Simulation summary

free-standing (100) slab of antipolar orthorhombic (Pbca) ZrO₂ with 6 cation layers, indexed with a = 10.1 Å, b = 5.3 Å, c = 5.1 Å, 1 × (O → NH) per 27 Å² on each surface; HSE06 on r2SCAN+rVV10 geometries (remark: not checked against measurements; sensitive to the arrangement of H; the k-mesh can miss a band edge); χ (bulk CBM, two-surface average): 2.20 eV
free-standing (-101) slab of monoclinic (P21/c) HfO₂ with 8 cation layers, O → NH substitution, 1 per 35 Å² on each side; r2SCAN+rVV10 (remark: not checked against measurements; sensitive to the arrangement of H; the k-mesh can miss a band edge); χ (bulk CBM, two-surface average): 1.85 eV